Simulation summary

We ran DFT-r2SCAN on Ga2Ni21B6 in Fm-3m, #225 and found that its D_calc is 8.56 g cm⁻³, its E_compound − E_competing phases is -10 meV/atom, its energy of cohesion is 5.11 eV atom⁻¹ and its DOS at the Fermi level is 0.53 per eV per atom.

We ran Meep, on r2SCAN on gadolinium monobismuthide in P4/mmm, #123 and found that its WGP ER (λ = 365 nm) is 30.0 dB and its wire-grid polarizer transmittance at 365 nm is 65 %.

We ran DFT-r2SCAN on Sn2Mn3 in Pnma, #62 and found that its incompressibility is 70 GPa.

We ran r2SCAN+rVV10 on Si2S3 in Pnma and found that its net magnetic moment μ is 0.00 μ_B/atom.